Relaxed structures from a DFT study of Al on Si's site next to Si on N's site in Si3N4 (P63/m)

They can include metastable forms and reference structures, such as a clean host or a free molecule. Learned potentials proposed many of the starting structures, and made any amorphous part.

A periodic cell (AlN95Si72, charge +2), relaxed in HSE06:
168
Lattice="0 -13.1593 0 11.3963 -6.5797 0 -3.7988 6.5797 11.6104" pbc="T T T"
N 8.613 -15.299 0.72
Si 5.382 -14.69 0.72
Si 10.017 -14.288 0.721
N 5.194 -12.969 0.721
N 1.369 -11.191 0.719
N 8.966 -11.179 0.727
Si 7.379 -10.487 0.742
Si -0.193 -10.447 0.691
N 4.807 -8.766 0.729
N -0.001 -8.74 0.668
Si 1.583 -8.081 0.695
Si 6.209 -7.74 0.733
N 1.4 -6.364 0.711
N 9.021 -6.345 0.735
N 5.184 -4.546 0.687
Si 3.58 -3.897 0.708
N 1.028 -2.184 0.725
N 3.79 -2.191 0.732
Si 2.418 -1.151 0.721
N 7.604 -8.769 0.842
Si 9.193 -8.072 0.757
N 10.396 -17.462 2.139
N 2.394 -8.549 2.148
N 6.164 -6.721 2.09
Si 9.036 -5.338 2.142
Si 6.077 -5.02 2.069
Si 7.824 -15.782 2.174
N 6.216 -15.148 2.179
N 2.397 -13.38 2.183
N 9.988 -13.34 2.178
Si 5.134 -12.039 2.171
Si 2.183 -11.66 2.174
Si 9.795 -11.619 2.178
N 3.773 -10.989 2.181
N 6.543 -11.021 2.175
Si 3.962 -9.285 2.154
N 10.068 -8.493 2.202
Si 1.366 -5.431 2.163
N -0.007 -4.381 2.184
N 2.794 -4.44 2.165
N 7.626 -4.337 2.183
Si 0.238 -2.676 2.179
Al 5.126 -6.953 3.535
N 8.614 -15.291 3.631
Si 5.398 -14.696 3.629
Si 10.022 -14.285 3.627
N 5.159 -12.99 3.625
N 1.351 -11.209 3.627
N 8.941 -11.153 3.635
Si -0.203 -10.452 3.616
N -0.004 -8.744 3.618
N 4.644 -8.689 3.627
Si 1.581 -8.102 3.617
N 1.438 -6.377 3.62
N 9.229 -6.19 3.607
N 5.116 -4.894 3.63
Si 3.561 -3.95 3.626
N 3.834 -2.256 3.631
N 1.079 -2.216 3.623
Si 2.462 -1.18 3.623
Si 7.285 -10.61 3.658
Si 9.435 -7.871 3.67
Si 7.357 -8.384 4.362
N 6.281 -6.895 5.041
Si 5.107 -12.083 5.099
Si 2.18 -11.673 5.076
N 6.559 -11.162 5.121
N 3.774 -10.995 5.08
Si 3.938 -9.288 5.078
N 2.383 -8.554 5.095
N -1.406 -6.765 5.082
Si 1.371 -5.449 5.083
Si 9.055 -5.344 5.081
Si 6.107 -5.065 5.11
Si -1.584 -5.047 5.075
N 0.008 -4.393 5.072
N 2.787 -4.447 5.081
N 7.636 -4.363 5.062
Si 0.308 -2.7 5.091
Si 7.826 -2.632 5.082
N 6.219 -2.001 5.083
N -1.21 -1.885 5.101
N 2.416 -0.236 5.079
N -0.993 2.267 5.098
N 7.596 -8.781 6.213
N 8.612 -15.312 6.538
N 1.367 -11.206 6.53
N 8.99 -11.172 6.534
Si 7.382 -10.596 6.51
N 4.783 -8.77 6.526
Si -1.38 -7.715 6.539
N 1.408 -6.374 6.538
N 9.013 -6.352 6.504
N 5.185 -4.691 6.506
Si 3.593 -3.945 6.532
N 3.82 -2.241 6.532
Si -2.113 -1.471 6.499
Si 2.459 -1.176 6.541
N 5.157 -13.002 6.558
Si -0.192 -10.454 6.551
N -0.005 -8.748 6.558
Si 1.576 -8.091 6.55
Si 6.135 -7.746 6.572
N 1.083 -2.219 6.551
Si 5.393 -1.554 6.55
Si 5.163 -12.024 7.987
N 3.795 -10.977 7.981
N 6.574 -10.982 7.966
Si 3.987 -9.267 8.002
N 2.42 -8.55 7.99
N -1.413 -6.776 7.99
N 6.206 -6.803 7.981
Si 1.384 -5.432 7.991
Si -1.576 -5.059 7.993
Si 6.022 -5.065 7.993
N 0.008 -4.388 7.982
N 2.799 -4.431 7.986
N 7.603 -4.389 7.964
Si 0.232 -2.683 7.981
Si 7.815 -2.669 7.991
N -1.371 -1.968 7.957
N 6.222 -1.993 7.999
N 2.408 -0.219 7.979
Si -2.408 1.165 7.98
Si 2.205 1.501 7.975
N -1.017 2.184 7.981
N 7.601 -8.773 9.336
Si 7.394 -10.491 9.418
N -0.002 -8.772 9.442
N 4.817 -8.756 9.433
Si 1.586 -8.097 9.442
Si -1.381 -7.732 9.439
Si 6.216 -7.743 9.446
N 1.408 -6.375 9.439
N -2.421 -4.603 9.43
N 5.174 -4.619 9.426
Si 3.589 -3.913 9.441
N 1.017 -2.175 9.431
Si -2.203 -1.511 9.414
Si 2.421 -1.159 9.435
N -2.394 0.208 9.418
N 5.222 0.202 9.439
N 1.371 1.959 9.419
Si -0.208 2.674 9.433
N -2.784 4.409 9.44
N 3.801 -2.2 9.458
Si 5.39 -1.525 9.452
Si 5.189 -11.997 10.878
N 3.804 -10.965 10.884
N 6.582 -10.963 10.865
Si 4.008 -9.247 10.889
N 2.426 -8.55 10.886
N -1.413 -6.782 10.886
N 6.193 -6.774 10.874
Si 1.378 -5.427 10.888
Si -1.588 -5.061 10.884
Si 6.006 -5.052 10.885
N 0 -4.387 10.885
N 2.781 -4.4 10.896
N 7.593 -4.38 10.878
Si 0.209 -2.674 10.878
Si 7.804 -2.667 10.89
N -1.376 -1.964 10.863
N 6.215 -1.965 10.913
N 2.396 -0.214 10.88
Si -2.425 1.161 10.872
Si 2.214 1.514 10.859
N -1.02 2.17 10.877

A periodic cell (AlN95Si72), relaxed in HSE06:
168
Lattice="0 -13.1593 0 11.3963 -6.5797 0 -3.7988 6.5797 11.6104" pbc="T T T"
N -0.004 -8.776 0.631
N 8.61 -15.312 0.711
Si 5.383 -14.688 0.719
Si 10.025 -14.327 0.691
N 5.164 -12.974 0.709
N 1.359 -11.205 0.709
N 8.987 -11.196 0.737
Si -0.206 -10.477 0.689
N 4.803 -8.772 0.728
Si 1.571 -8.1 0.684
Si 6.192 -7.712 0.748
N 1.419 -6.379 0.708
N 9.011 -6.356 0.732
N 5.186 -4.51 0.687
Si 3.582 -3.891 0.713
N 1.05 -2.205 0.71
N 3.791 -2.184 0.73
Si 2.419 -1.15 0.719
Si 7.391 -10.504 0.768
Si 9.195 -8.082 0.766
N 7.594 -8.772 0.872
N 10.383 -17.498 2.14
N 10.057 -13.405 2.14
N 3.765 -10.999 2.147
N 2.351 -8.591 2.126
N 6.104 -6.66 2.062
Si 6.013 -4.978 2.138
Si 7.817 -15.788 2.174
N 6.228 -15.106 2.175
N 2.361 -13.376 2.175
Si 5.125 -12.048 2.168
Si 2.178 -11.658 2.167
Si 9.856 -11.698 2.152
N 6.589 -11.126 2.176
Si 3.932 -9.283 2.153
N 10.128 -8.486 2.175
Si 1.409 -5.448 2.169
Si 8.994 -5.358 2.154
N 0.027 -4.408 2.171
N 2.801 -4.423 2.17
N 7.613 -4.335 2.172
Si 0.267 -2.702 2.168
N 8.613 -15.278 3.627
Si 5.383 -14.695 3.628
Si 10.042 -14.31 3.622
N 5.122 -12.99 3.622
N 9.023 -11.414 3.615
N 1.346 -11.214 3.622
Si -0.217 -10.476 3.618
N 0.004 -8.775 3.619
N 4.554 -8.756 3.612
Si 1.595 -8.122 3.618
Al 5.784 -7.454 3.639
N 1.45 -6.393 3.624
N 9.165 -6.233 3.615
N 5.195 -4.538 3.62
Si 3.59 -3.906 3.626
N 1.087 -2.235 3.619
N 3.8 -2.2 3.633
Si 2.435 -1.158 3.624
Si 7.407 -10.843 3.665
Si 9.477 -7.921 3.666
Si 7.541 -8.749 4.215
Si 5.089 -12.097 5.104
Si 2.17 -11.662 5.079
N 6.589 -11.277 5.128
N 3.762 -11.008 5.1
Si 3.934 -9.293 5.074
N 2.359 -8.59 5.108
N -1.343 -6.818 5.102
Si 1.417 -5.454 5.081
Si 8.985 -5.351 5.079
Si -1.527 -5.112 5.081
Si 5.99 -4.926 5.125
N 0.039 -4.405 5.079
N 2.806 -4.422 5.09
N 7.606 -4.328 5.082
Si 0.331 -2.708 5.1
Si 7.818 -2.621 5.081
N 6.226 -1.944 5.089
N -1.127 -1.82 5.129
N 2.361 -0.221 5.081
N -1.016 2.236 5.095
N 5.978 -6.595 5.224
N 7.604 -8.78 6.17
N 8.609 -15.306 6.544
N 1.356 -11.207 6.537
N 9.007 -11.183 6.511
Si 7.389 -10.588 6.481
Si -0.209 -10.477 6.547
N 4.812 -8.794 6.514
Si 6.127 -7.669 6.493
N 1.424 -6.38 6.542
N 8.985 -6.353 6.512
N 3.792 -2.185 6.539
Si -2.122 -1.472 6.483
Si 2.436 -1.145 6.546
N 5.114 -13.003 6.573
N -0.003 -8.775 6.584
Si 1.576 -8.104 6.553
Si -1.369 -7.742 6.554
N 5.189 -4.455 6.589
Si 3.57 -3.883 6.557
N 1.105 -2.24 6.568
Si 5.382 -1.547 6.556
N 6.583 -10.994 7.95
Si 5.159 -12.019 7.984
N 3.793 -10.97 7.99
Si 4.007 -9.261 7.98
N 2.429 -8.551 7.992
N -1.406 -6.78 7.993
N 6.179 -6.783 7.977
Si 1.385 -5.431 7.99
Si -1.58 -5.062 7.982
Si 6.003 -5.039 7.989
N 0.004 -4.392 7.982
N 2.782 -4.411 8.006
N 7.598 -4.381 7.988
Si 0.229 -2.686 7.983
Si 7.807 -2.666 7.991
N -1.37 -1.966 7.95
N 6.229 -1.961 8.008
N 2.38 -0.203 7.992
Si -2.427 1.162 7.98
Si 2.202 1.517 7.984
N -1.025 2.174 7.987
N 7.596 -8.773 9.32
Si 7.386 -10.49 9.404
N -0.001 -8.771 9.445
N 4.82 -8.761 9.427
Si 1.591 -8.098 9.439
Si -1.381 -7.733 9.441
Si 6.211 -7.733 9.415
N 1.411 -6.375 9.438
N -2.426 -4.605 9.421
N 5.169 -4.611 9.447
N 1.015 -2.176 9.433
Si -2.207 -1.517 9.403
Si 2.413 -1.152 9.44
N -2.395 0.203 9.421
N 5.21 0.205 9.44
N 1.369 1.97 9.428
Si -0.212 2.673 9.435
N -2.784 4.409 9.44
Si 3.586 -3.909 9.457
N 3.796 -2.193 9.467
Si 5.388 -1.518 9.456
Si 5.177 -12.002 10.881
N 3.8 -10.966 10.88
N 6.576 -10.978 10.854
Si 4.007 -9.253 10.879
N 2.431 -8.542 10.882
N -1.418 -6.781 10.882
N 6.198 -6.786 10.863
Si 1.376 -5.426 10.889
Si -1.592 -5.06 10.876
Si 6.008 -5.063 10.885
N -0.004 -4.387 10.871
N 2.784 -4.403 10.914
N 7.596 -4.389 10.879
Si 0.209 -2.674 10.881
Si 7.805 -2.675 10.888
N -1.381 -1.976 10.851
N 6.215 -1.968 10.913
N 2.385 -0.209 10.88
Si -2.42 1.154 10.875
Si 2.206 1.523 10.88
N -1.022 2.171 10.879

A periodic cell (AlN95Si72, charge -2), relaxed in HSE06:
168
Lattice="0 -13.1593 0 11.3963 -6.5797 0 -3.7988 6.5797 11.6104" pbc="T T T"
N 1.428 -6.384 0.636
N 3.821 -2.12 0.645
N 8.617 -15.343 0.738
Si 5.409 -14.663 0.724
Si 10.028 -14.323 0.734
N 5.26 -12.948 0.742
N 1.349 -11.248 0.713
N 8.976 -11.194 0.731
Si -0.213 -10.504 0.725
Si 7.396 -10.487 0.748
N -0.004 -8.789 0.702
N 4.853 -8.779 0.71
N 7.605 -8.773 0.744
Si 1.607 -8.121 0.701
Si 9.194 -8.107 0.726
Si 6.223 -7.733 0.733
N 8.976 -6.39 0.708
N 5.146 -4.597 0.717
Si 3.584 -3.819 0.667
N 1.002 -2.13 0.71
Si 2.416 -1.128 0.719
N 2.415 -8.858 1.986
N 2.686 -4.128 2.046
Si 4.025 -9.323 2.141
Si 1.446 -5.389 2.105
N -0.005 -4.389 2.143
N 10.361 -17.637 2.152
Si 7.786 -15.843 2.18
N 6.204 -15.155 2.173
N 2.391 -13.363 2.181
N 9.985 -13.375 2.185
Si 5.219 -12.047 2.207
Si 2.222 -11.631 2.17
Si 9.822 -11.648 2.182
N 3.843 -11.038 2.193
N 6.6 -10.998 2.196
N 10.025 -8.55 2.174
N 6.16 -6.783 2.184
Si 8.939 -5.451 2.162
Si 5.963 -5.05 2.185
N 7.572 -4.4 2.169
Si 0.226 -2.681 2.17
N 8.549 -15.32 3.632
Si 5.36 -14.742 3.638
Si 9.993 -14.348 3.628
N 5.263 -13.007 3.641
N 1.371 -11.177 3.626
N 8.983 -11.187 3.632
Si -0.271 -10.553 3.619
Si 7.399 -10.486 3.639
N -0.149 -8.88 3.622
N 4.806 -8.812 3.632
N 7.582 -8.77 3.633
Al 1.606 -8.494 3.629
Si 9.181 -8.11 3.622
Si 6.175 -7.745 3.633
Si 2.554 -6.458 3.632
N 8.97 -6.39 3.617
N 5.156 -4.555 3.631
Si 3.472 -3.989 3.631
N 3.778 -2.219 3.632
N 0.993 -2.149 3.627
Si 2.424 -1.169 3.628
Si 5.22 -12.049 5.076
Si 2.223 -11.633 5.083
N 3.844 -11.04 5.076
N 6.599 -11 5.083
Si 4.026 -9.325 5.123
N -1.41 -6.794 5.072
N 6.159 -6.783 5.083
Si 8.939 -5.45 5.072
Si -1.575 -5.068 5.082
Si 5.964 -5.05 5.077
N -0.006 -4.388 5.119
N 7.572 -4.399 5.081
Si 0.225 -2.681 5.083
Si 7.787 -2.683 5.084
N -1.373 -1.972 5.07
N 6.204 -1.996 5.104
N 2.392 -0.205 5.076
N -1.035 2.103 5.086
Si 1.445 -5.388 5.158
N 2.686 -4.128 5.216
N 2.418 -8.857 5.27
N 8.616 -15.337 6.524
N 5.262 -12.95 6.545
N 1.352 -11.248 6.538
N 8.972 -11.195 6.533
Si -0.21 -10.501 6.51
Si 7.392 -10.489 6.534
N 0 -8.786 6.539
N 7.601 -8.775 6.526
Si 9.19 -8.108 6.516
Si -1.366 -7.74 6.522
Si 6.221 -7.734 6.534
N 8.973 -6.39 6.521
N 5.147 -4.597 6.546
N 1 -2.129 6.543
Si 2.415 -1.13 6.538
N 4.856 -8.785 6.555
Si 1.611 -8.119 6.556
N 1.429 -6.382 6.628
Si 3.585 -3.821 6.594
N 3.821 -2.122 6.622
Si 5.408 -1.506 6.555
Si 5.184 -11.998 7.982
N 3.799 -10.967 7.981
N 6.584 -10.981 7.987
Si 4.01 -9.25 7.993
N 2.439 -8.543 8.035
N -1.41 -6.781 7.973
N 6.181 -6.78 7.986
Si 1.396 -5.42 8.033
Si -1.581 -5.057 7.98
Si 5.998 -5.055 7.984
N 0.008 -4.379 8.008
N 2.781 -4.37 8.037
N 7.592 -4.384 7.972
Si 0.215 -2.664 7.983
Si 7.82 -2.673 7.981
N -1.375 -1.973 7.964
N 6.242 -1.968 8.001
N 2.397 -0.196 8
Si -2.426 1.155 7.955
Si 2.206 1.519 7.984
N -1.026 2.175 7.959
Si 7.388 -10.48 9.435
N 0.012 -8.761 9.411
N 4.832 -8.763 9.445
N 7.599 -8.766 9.422
Si -1.367 -7.726 9.424
Si 6.22 -7.73 9.438
N -2.426 -4.606 9.428
N 5.177 -4.606 9.447
N 1.023 -2.165 9.433
Si -2.206 -1.511 9.407
Si 5.395 -1.515 9.44
Si 2.424 -1.148 9.443
N -2.391 0.21 9.39
N 5.209 0.207 9.428
N 1.37 1.973 9.43
Si -0.21 2.687 9.399
N -2.769 4.411 9.427
Si 1.602 -8.085 9.457
N 1.417 -6.363 9.486
Si 3.595 -3.895 9.471
N 3.807 -2.183 9.471
N -1.37 -1.967 10.831
Si -2.402 1.157 10.842
N -1.021 2.21 10.836
Si 5.17 -12.009 10.879
N 3.793 -10.968 10.883
N 6.573 -10.991 10.878
Si 4.02 -9.256 10.892
N 2.445 -8.548 10.896
N -1.404 -6.773 10.866
N 6.185 -6.785 10.891
Si 1.385 -5.411 10.92
Si -1.593 -5.058 10.88
Si 6.02 -5.059 10.894
N -0.002 -4.381 10.904
N 2.786 -4.395 10.913
N 7.608 -4.38 10.865
Si 0.207 -2.665 10.882
Si 7.819 -2.666 10.88
N 6.23 -1.969 10.884
N 2.388 -0.198 10.894
Si 2.196 1.525 10.889

A periodic cell (AlN95Si72, charge +2), relaxed in DD-r2SCAN (24.8% exact exchange):
168
Lattice="0 -13.1054 0 11.3496 -6.5527 0 -3.7832 6.5527 11.5686" pbc="T T T"
N 8.573 -15.239 0.718
Si 5.355 -14.628 0.718
Si 9.971 -14.232 0.719
N 5.17 -12.915 0.719
N 1.362 -11.147 0.718
N 8.928 -11.135 0.725
Si -0.193 -10.406 0.69
Si 7.348 -10.445 0.74
N -0.005 -8.705 0.667
N 4.782 -8.733 0.727
Si 1.572 -8.047 0.694
Si 6.179 -7.711 0.732
N 1.392 -6.336 0.709
N 8.981 -6.318 0.733
N 5.163 -4.53 0.686
Si 3.565 -3.882 0.706
N 1.019 -2.178 0.724
N 3.771 -2.183 0.73
Si 2.403 -1.15 0.719
N 7.569 -8.734 0.838
Si 9.151 -8.038 0.755
N 10.351 -17.39 2.133
Si 3.939 -9.247 2.148
N 2.378 -8.515 2.141
N 6.135 -6.696 2.083
Si 8.997 -5.316 2.136
Si 6.05 -5.003 2.062
Si 7.786 -15.718 2.167
N 6.186 -15.085 2.172
N 2.383 -13.328 2.176
N 9.943 -13.288 2.171
Si 5.111 -11.989 2.164
Si 2.171 -11.616 2.167
Si 9.752 -11.574 2.171
N 6.515 -10.977 2.168
N 3.754 -10.944 2.174
N 10.022 -8.458 2.195
Si 1.359 -5.408 2.156
N -0.009 -4.364 2.177
N 2.782 -4.422 2.158
N 7.592 -4.32 2.176
Si 0.232 -2.666 2.172
Al 5.1 -6.924 3.522
N 8.573 -15.231 3.619
Si 5.372 -14.635 3.617
Si 9.975 -14.23 3.615
N 5.134 -12.936 3.613
N 1.344 -11.165 3.615
N 8.904 -11.107 3.623
Si 7.255 -10.568 3.646
Si -0.203 -10.41 3.604
N -0.008 -8.709 3.606
N 4.617 -8.652 3.615
Si 1.569 -8.068 3.605
N 1.43 -6.349 3.608
N 9.187 -6.164 3.595
N 5.096 -4.873 3.618
Si 3.546 -3.934 3.614
N 1.069 -2.209 3.61
N 3.815 -2.247 3.618
Si 2.446 -1.178 3.611
Si 9.393 -7.837 3.657
Si 7.325 -8.351 4.351
N 6.252 -6.87 5.022
N 7.601 -4.346 5.044
Si 5.085 -12.032 5.082
Si 2.168 -11.629 5.059
N 6.532 -11.117 5.104
N 3.755 -10.951 5.062
Si 3.916 -9.251 5.059
N 2.367 -8.52 5.077
N -1.404 -6.74 5.065
Si 1.364 -5.426 5.066
Si 9.017 -5.32 5.063
Si -1.58 -5.029 5.058
Si 6.079 -5.047 5.092
N 0.006 -4.376 5.055
N 2.776 -4.429 5.064
Si 0.301 -2.689 5.073
Si 7.788 -2.622 5.064
N 6.188 -1.992 5.066
N -1.209 -1.876 5.084
N 2.402 -0.238 5.062
N -0.99 2.258 5.08
N 7.563 -8.746 6.193
N 8.571 -15.252 6.515
N 5.133 -12.947 6.535
N 1.36 -11.162 6.507
N 8.953 -11.128 6.512
Si 7.352 -10.555 6.488
Si -0.192 -10.412 6.528
N -0.008 -8.713 6.535
N 4.759 -8.736 6.502
Si 1.565 -8.057 6.527
Si -1.38 -7.686 6.516
Si 6.106 -7.718 6.548
N 1.4 -6.347 6.515
N 8.973 -6.324 6.481
N 5.164 -4.674 6.483
Si 3.578 -3.93 6.509
N 1.073 -2.213 6.528
N 3.801 -2.232 6.51
Si -2.106 -1.464 6.478
Si 5.367 -1.545 6.527
Si 2.444 -1.174 6.518
N 6.546 -10.937 7.938
N 7.568 -4.372 7.937
N -1.37 -1.96 7.93
Si 2.194 1.491 7.947
Si 5.14 -11.974 7.959
N 3.777 -10.932 7.953
Si 3.965 -9.23 7.973
N 2.405 -8.515 7.962
N -1.41 -6.752 7.962
N 6.178 -6.779 7.951
Si 1.378 -5.409 7.963
Si -1.572 -5.042 7.965
Si 5.995 -5.048 7.965
N 0.005 -4.372 7.954
N 2.787 -4.413 7.957
Si 0.226 -2.673 7.954
Si 7.776 -2.658 7.963
N 6.191 -1.985 7.971
N 2.395 -0.221 7.952
Si -2.399 1.162 7.952
N -1.014 2.176 7.953
N 7.567 -8.738 9.305
Si 7.363 -10.449 9.385
N -0.005 -8.737 9.408
N 4.792 -8.722 9.399
Si 1.575 -8.063 9.409
Si -1.38 -7.703 9.405
Si 6.186 -7.714 9.412
N 1.399 -6.348 9.406
N -2.412 -4.586 9.397
N 5.152 -4.602 9.392
Si 3.574 -3.899 9.408
N 1.008 -2.169 9.398
N 3.782 -2.192 9.424
Si -2.198 -1.504 9.382
Si 5.364 -1.517 9.419
Si 2.406 -1.157 9.402
N -2.388 0.208 9.385
N 5.197 0.202 9.406
N 1.365 1.949 9.386
Si -0.208 2.662 9.4
N -2.778 4.388 9.406
Si 5.166 -11.946 10.84
N 3.786 -10.921 10.846
N 6.553 -10.917 10.827
N 2.41 -8.515 10.847
N -1.411 -6.758 10.848
N 6.165 -6.75 10.835
Si 1.371 -5.404 10.85
Si -1.585 -5.044 10.846
Si 5.979 -5.035 10.847
N -0.004 -4.37 10.846
N 7.559 -4.363 10.84
Si 0.202 -2.664 10.84
N -1.376 -1.957 10.825
N 2.383 -0.217 10.842
Si -2.416 1.157 10.834
Si 2.203 1.504 10.821
N -1.016 2.162 10.839
Si 3.985 -9.21 10.85
N 2.768 -4.382 10.858
Si 7.766 -2.656 10.852
N 6.185 -1.957 10.874

A periodic cell (AlN95Si72), relaxed in DD-r2SCAN (24.8% exact exchange):
168
Lattice="0 -13.1054 0 11.3496 -6.5527 0 -3.7832 6.5527 11.5686" pbc="T T T"
N -0.004 -8.739 0.632
N 8.573 -15.249 0.71
Si 5.36 -14.623 0.718
Si 9.983 -14.268 0.69
N 5.143 -12.917 0.707
N 1.356 -11.159 0.707
N 8.953 -11.151 0.736
Si -0.202 -10.433 0.688
N 4.782 -8.736 0.726
Si 1.564 -8.064 0.683
Si 6.165 -7.682 0.747
N 1.414 -6.349 0.707
N 8.974 -6.326 0.731
N 5.167 -4.493 0.686
Si 3.571 -3.875 0.712
N 1.044 -2.197 0.709
N 3.775 -2.174 0.728
Si 2.407 -1.147 0.718
Si 7.364 -10.46 0.766
Si 9.157 -8.045 0.764
N 7.564 -8.735 0.867
N 10.343 -17.423 2.134
N 10.017 -13.351 2.134
Si 9.817 -11.651 2.146
N 3.749 -10.953 2.141
Si 3.914 -9.243 2.147
N 2.339 -8.553 2.121
N 6.079 -6.633 2.055
Si 8.958 -5.333 2.148
Si 5.99 -4.958 2.132
Si 7.783 -15.721 2.167
N 6.201 -15.04 2.168
N 2.352 -13.323 2.168
Si 5.105 -11.995 2.161
Si 2.169 -11.612 2.16
N 6.564 -11.079 2.169
N 10.086 -8.449 2.168
Si 1.406 -5.423 2.163
N 0.028 -4.389 2.164
N 2.792 -4.402 2.164
N 7.582 -4.315 2.166
Si 0.264 -2.69 2.162
N 8.576 -15.215 3.615
Si 5.36 -14.63 3.617
Si 9.999 -14.252 3.61
N 5.1 -12.932 3.61
N 8.988 -11.368 3.603
N 1.342 -11.168 3.611
Si -0.214 -10.432 3.606
N 0.004 -8.737 3.608
N 4.533 -8.721 3.601
Si 1.587 -8.085 3.607
Al 5.759 -7.425 3.627
N 1.444 -6.364 3.613
N 9.128 -6.203 3.604
N 5.177 -4.518 3.608
Si 3.579 -3.888 3.615
N 1.081 -2.227 3.607
N 3.785 -2.189 3.621
Si 2.423 -1.155 3.612
Si 7.379 -10.801 3.652
Si 9.441 -7.883 3.653
Si 7.513 -8.713 4.196
Si 5.071 -12.043 5.087
Si 2.162 -11.616 5.062
N 6.565 -11.228 5.111
N 3.746 -10.962 5.083
Si 3.916 -9.253 5.057
N 2.348 -8.553 5.091
N -1.337 -6.791 5.085
Si 1.414 -5.428 5.064
Si 8.95 -5.325 5.062
Si -1.519 -5.092 5.064
Si 5.967 -4.909 5.107
N 0.04 -4.385 5.062
N 2.797 -4.401 5.073
N 7.575 -4.308 5.065
Si 0.326 -2.694 5.082
Si 7.783 -2.607 5.064
N 6.198 -1.932 5.072
N -1.124 -1.809 5.112
N 2.351 -0.222 5.064
N -1.01 2.229 5.078
N 5.954 -6.57 5.206
N 7.574 -8.743 6.15
N 8.572 -15.243 6.522
N 1.353 -11.161 6.515
N 8.973 -11.137 6.489
Si 7.362 -10.544 6.46
Si -0.206 -10.433 6.525
N 4.791 -8.759 6.492
Si 1.568 -8.067 6.53
Si -1.364 -7.711 6.531
Si 6.1 -7.639 6.472
N 1.418 -6.351 6.519
N 8.948 -6.322 6.49
Si 3.56 -3.867 6.535
N 1.097 -2.231 6.546
N 3.777 -2.175 6.517
Si -2.113 -1.461 6.462
Si 5.359 -1.535 6.533
Si 2.424 -1.142 6.524
N 5.094 -12.945 6.55
N -0.003 -8.737 6.561
N 5.171 -4.439 6.566
N 6.559 -10.946 7.922
N 6.155 -6.757 7.949
N -1.366 -1.956 7.923
Si 5.14 -11.966 7.957
N 3.777 -10.924 7.962
Si 3.988 -9.221 7.953
N 2.417 -8.514 7.965
N -1.4 -6.754 7.965
Si 1.382 -5.405 7.962
Si -1.572 -5.042 7.955
Si 5.98 -5.019 7.962
N 0.004 -4.373 7.955
N 2.773 -4.39 7.978
N 7.567 -4.361 7.961
Si 0.226 -2.673 7.955
Si 7.772 -2.652 7.963
N 6.201 -1.95 7.98
N 2.371 -0.204 7.964
Si -2.415 1.161 7.953
Si 2.193 1.509 7.957
N -1.019 2.168 7.96
N 7.565 -8.736 9.289
Si 7.359 -10.447 9.372
N -0.001 -8.734 9.412
N 4.799 -8.725 9.395
Si 1.584 -8.061 9.407
Si -1.377 -7.702 9.408
Si 6.184 -7.702 9.382
N 1.405 -6.345 9.405
N -2.414 -4.586 9.388
N 5.151 -4.592 9.414
Si 3.575 -3.892 9.424
N 1.009 -2.167 9.401
N 3.781 -2.182 9.434
Si -2.199 -1.507 9.371
Si 5.365 -1.508 9.423
Si 2.402 -1.148 9.407
N -2.385 0.205 9.389
N 5.189 0.208 9.407
N 1.366 1.962 9.396
Si -0.208 2.663 9.402
N -2.775 4.391 9.407
Si 5.158 -11.95 10.844
N 3.785 -10.92 10.842
N 6.552 -10.93 10.816
Si 3.988 -9.213 10.842
N 2.419 -8.505 10.844
N -1.412 -6.754 10.844
N 6.173 -6.76 10.825
Si -1.584 -5.041 10.838
Si 5.985 -5.044 10.847
N -0.004 -4.368 10.833
N 7.565 -4.37 10.841
Si 0.205 -2.661 10.843
Si 7.771 -2.663 10.85
N -1.378 -1.966 10.813
N 2.376 -0.209 10.842
Si -2.407 1.152 10.838
Si 2.198 1.515 10.842
N -1.015 2.165 10.841
Si 1.372 -5.401 10.851
N 2.775 -4.383 10.876
N 6.188 -1.958 10.875
